Calculated properties

CoTiGe (100) (No. 62), film thickness 9.2 Å | hybrid DFT (HSE06) | E_vac − EF: 2.87 eV
CuI2Br (P21/m) | DFT (LDA) | volume: 28.2 Å3/atom
InTeS2 (R-3m), (11-20) surface, 7.5 Å film | TASK (remark: doubtful: the k-mesh, or the interpolation on it, may be too coarse) | density of states N(E) averaged over approximately EF ± 0.2 eV: 0.252 states/eV per atom
AlGa3N3As (No. 6), V_Ga (q = 0) (site 1 of 6), 32-site supercell, all Δμ = 0 relative to the elemental phases | DFT (r2SCAN) | formation energy: 2.06 eV
In3Se2S (No. 12) | r2SCAN+D3(BJ) | a: 11.63 Å | lattice parameter b: 4.046 Å | cell length c: 14.12 Å
AlZnNO (No. 29), C_N, substitution level 1/8 | hybrid DFT (HSE06) | theoretical max. energy gap near EF: 1.715 eV | theoretical gap between the highest occupied and lowest unoccupied levels: 1.715 eV | net spin magnetization integrated over the cell: 1 μ_B | largest single-site spin moment (m_max): 0.458 μ_B
CaWO4 (I41/a), (101) surface, 14.2 Å film | DFT (r2SCAN) | ionisation energy: 6.38 eV
ordered Mg0.625Zn0.375O (No. 22), F_i (q = 0), cell size N_atoms = 32 | DFT-PBEsol | net spin magnetization integrated over the cell: 1 μ_B | largest single-site spin moment (m_max): 0.594 μ_B